{"compound": "AlH(N(CH₃)₃)* → Al(N(CH₃)₃)* + H* on the Al/Ru-terminated RuAl(110) surface", "method": "RPBE//rev-vdW-DF2", "reaction barrier measured from the adsorbed reactant [eV]": 0.04}